Simulation summary

| Formula | Symmetry | System | Theory | Remark | Result | expt. |
|---|---|---|---|---|---|---|
| AsI₃ | R3̄ | 1 GPa | r2SCAN | - | directional harmonic mean hole mass ⟨1/mh*⟩⁻¹ 0.903 m_0 | - |
| Cs2SnBr3I3 | Fmm2 | +3% shear strain between [001] and [010] | PBEsol | doubtful: the gap is so narrow that the bands may be inverted | directional harmonic mean hole mass ⟨1/mh*⟩⁻¹ 0.629 m_0 | - |
| ordered In₀.₅Ga₀.₅Se | R3m | - | r²SCAN+D3(BJ) | - | directional harmonic mean hole mass ⟨1/mh*⟩⁻¹ 0.247 m_0 | - |
| PbSi₃C₄ | P4̄3m | - | PBE+D3 | - | directional harmonic mean hole mass ⟨1/mh*⟩⁻¹ 0.629 m_0 | - |
| ordered Al₀.₂₅In₀.₇₅P | P4̄3m | uniaxial ε_[110] = +2%, ε⊥ = 0 | optB88-vdW | - | directional harmonic mean hole mass ⟨1/mh*⟩⁻¹ 0.239 m_0 | - |
| SnZrSe₄ | I4̄ | (001) plane strained biaxially by +2% | r2SCAN | - | directional harmonic mean hole mass ⟨1/mh*⟩⁻¹ 0.919 m_0; strain energy per atom 0.514 meV atom⁻¹; direction-averaged in-plane stress σip (positive for tension) 0.139 GPa | - |
| ordered In₀.₂₅Ga₀.₇₅Se | P3m1 | - | PBEsol+D3(BJ) | - | directional harmonic mean hole mass ⟨1/mh*⟩⁻¹ 0.151 m_0 | - |
| ordered Ga₀.₅Al₀.₅As₀.₅Sb₀.₅ | R3m | - | PBE | doubtful: the gap is so narrow that the bands may be inverted | directional harmonic mean hole mass ⟨1/mh*⟩⁻¹ 0.078 m_0 | - |
| Sn2SSe3 | - | sheet | PBE | - | directional harmonic mean hole mass ⟨1/mh*⟩⁻¹ 0.365 m_0 | - |
| ordered Cd₀.₅Zn₀.₅In₂O₄ | F4̄3m | - | RPBE | doubtful | directional harmonic mean hole mass ⟨1/mh*⟩⁻¹ 3.594 m_0 | - |
| ScIn3O6 | R3 | - | PBEsol | doubtful | directional harmonic mean hole mass ⟨1/mh*⟩⁻¹ 1.938 m_0 | - |
| SnGe₂O₆ | C2 | under biaxial strain of +2% in the (010) plane, other dimensions fixed | PBE | doubtful | directional harmonic mean hole mass ⟨1/mh*⟩⁻¹ 5.089 m_0 | - |
| BiNbO₄ | P4̄m2 | - | PBEsol | - | directional harmonic mean hole mass ⟨1/mh*⟩⁻¹ 0.737 m_0 | - |
| ZnHfO₃ | R3c | under +3% shear between [112̄0] and [0001] | optB88-vdW | doubtful | directional harmonic mean hole mass ⟨1/mh*⟩⁻¹ 2.540 m_0 | - |
| BiAsO4 | I41/a | +2% biaxial strain in the (001) plane, other dimensions held | PBE | - | directional harmonic mean hole mass ⟨1/mh*⟩⁻¹ 1.155 m_0; strain energy per atom 9.071 meV atom⁻¹; direction-averaged in-plane stress σip (positive for tension) 5.693 GPa | - |
| Sn7ZnO8 | Cm | +1% uniaxial strain along [100] | LDA | - | directional harmonic mean hole mass ⟨1/mh*⟩⁻¹ 2.273 m_0 | - |
| ordered TiGe₀.₅Si₀.₅O₄ | C2/m | - | r2SCAN | - | directional harmonic mean hole mass ⟨1/mh*⟩⁻¹ 1.735 m_0 | - |
| MgZrO₃ | Cm | under biaxial strain of -3.6% in the (001) plane, other dimensions fixed | PBE | - | directional harmonic mean hole mass ⟨1/mh*⟩⁻¹ 1.668 m_0; strain energy per atom 37.92 meV atom⁻¹; direction-averaged in-plane stress σip (positive for tension) -13.97 GPa | - |
| TlCl | Cmcm | - | PBE | - | directional harmonic mean hole mass ⟨1/mh*⟩⁻¹ 0.461 m_0 | TlCl (Pm-3m): hole mass = 0.98 m_e (along perpendicular to [100], polaron mass, X point, perpendicular to 100, cyclotron resonance) |
| ordered CaSn₀.₅Ge₀.₅F₄ | P4mm | - | vdW-DF-C09 | doubtful | directional harmonic mean hole mass ⟨1/mh*⟩⁻¹ 2.634 m_0 | - |
| Ge2SnN4 | R3m | - | revPBE | doubtful | directional harmonic mean hole mass ⟨1/mh*⟩⁻¹ 1.123 m_0 | - |
| Mg2CdZn2O5 | R3m | +0.75% biaxial strain in the (10-10) plane | PBE | - | directional harmonic mean hole mass ⟨1/mh*⟩⁻¹ 0.610 m_0; strain energy per atom 0.644 meV atom⁻¹; direction-averaged in-plane stress σip (positive for tension) 1.312 GPa | - |
| InGa₂Al₃N₆ | Cm | (010) plane strained biaxially by -1.2% | PBE | doubtful | directional harmonic mean hole mass ⟨1/mh*⟩⁻¹ 0.930 m_0 | - |
| K₂Hg₃Si₂S₈ | C2 | at the lattice parameters of K₂Hg₃Ge₂S₈ | PBEsol | - | directional harmonic mean hole mass ⟨1/mh*⟩⁻¹ 0.870 m_0 | - |